Within DFT (PBEsol), ordered In2.5Ga0.5AsBi2 (space group No. 5) is found to have a volume of 33.3 Å3/atom.

Ag2Cu2BiSb (space group P-4m2) was studied in HSE06 hybrid DFT, where its volume equals 20.5 Å3/atom.

Within MACE-MPA-0 (machine-learned potential), Tl2HgSiSe4 (space group No. 121) (pressurized to 1 GPa) is found to have a volume of 28.2 Å3/atom.

ordered Mg0.2Cd0.8Te (space group No. 160) ([1-100] axis strained uniaxially by +1.5%) was studied in PET-MAD-S 1.6 (machine-learned potential), where its volume equals 35.0 Å3/atom.